r²SCAN predicts that Ga3 Mo1 Ti4 (space group I4/mmm) has a shear modulus of 50.6 GPa, a Young's modulus of 136 GPa, a Poisson ratio of 0.34, a density of 6.63 g/cm³, a hydrostatic bulk modulus of 143 GPa and a universal anisotropy index of 4.5. r²SCAN+U predicts that La1 O9 Sr2 V3 (space group C2/m) has a shear modulus of 108 GPa, a Young's modulus of 270 GPa, a Poisson ratio of 0.26, a density of 5.80 g/cm³, a hydrostatic bulk modulus of 185 GPa and a universal anisotropy index of 0.01. r²SCAN gives Cu1 Ir1 Ti1 Zn1 (space group I-4m2) a shear modulus of 59.0 GPa, a Young's modulus of 161 GPa, a Poisson ratio of 0.36, a density of 11.2 g/cm³, a hydrostatic bulk modulus of 189 GPa and a universal anisotropy index of 2.1. r²SCAN predicts that La3AgGa2 (space group P4/mmm) has a shear modulus of 22.9 GPa, a Young's modulus of 60.1 GPa, a Poisson ratio of 0.32, a density of 6.78 g/cm³, a hydrostatic bulk modulus of 54.2 GPa and a universal anisotropy index of 0.92. r²SCAN+U gives Cr1 O6 Sr2 Ti1 (space group C2/m) a shear modulus of 111 GPa, a Young's modulus of 279 GPa, a Poisson ratio of 0.25, a density of 5.34 g/cm³, a hydrostatic bulk modulus of 188 GPa and a universal anisotropy index of 0.06. r²SCAN gives double perovskite Eu2HoTaO6 a shear modulus of 77.4 GPa, a Young's modulus of 199 GPa, a Poisson ratio of 0.29, a density of 8.96 g/cm³, a hydrostatic bulk modulus of 156 GPa and a universal anisotropy index of 0.19. r²SCAN predicts that ordered W0.75Mo0.25 (space group R-3m) has a shear modulus of 153 GPa, a Young's modulus of 393 GPa, a Poisson ratio of 0.29, a density of 17 g/cm³, a hydrostatic bulk modulus of 309 GPa and a universal anisotropy index of 0.06. r²SCAN gives In3 La1 Pt2 (space group P6/mmm) a shear modulus of 41.5 GPa, a Young's modulus of 110 GPa, a Poisson ratio of 0.33, a density of 10.9 g/cm³, a hydrostatic bulk modulus of 102 GPa and a universal anisotropy index of 0.27. r²SCAN+U gives Mn3 O6 Sn1 (space group Pc) a shear modulus of 74.6 GPa, a Young's modulus of 192 GPa, a Poisson ratio of 0.29, a density of 5.77 g/cm³, a hydrostatic bulk modulus of 140 GPa and a universal anisotropy index of 0.52. r²SCAN+rVV10 predicts that RbFeS2 (space group C2/c) has a shear modulus of 10.6 GPa, a Young's modulus of 27.4 GPa, a Poisson ratio of 0.30, a density of 3.27 g/cm³, a hydrostatic bulk modulus of 21.1 GPa and a universal anisotropy index of 4.4. Experiment gives RbFeS2 (C2/c) a density of 3.21 g/cm³ (X-ray density, X-ray diffraction). r²SCAN+rVV10 gives C10H15N3O2 (space group P2/c) a shear modulus of 3.8 GPa, a Young's modulus of 10.4 GPa, a Poisson ratio of 0.37, a density of 1.40 g/cm³, a hydrostatic bulk modulus of 12.3 GPa and a universal anisotropy index of 4.0. r²SCAN predicts that B3 Co1 W3 (space group Cmcm) has a shear modulus of 223 GPa, a Young's modulus of 554 GPa, a Poisson ratio of 0.24, a density of 14.9 g/cm³, a hydrostatic bulk modulus of 361 GPa and a universal anisotropy index of 0.11.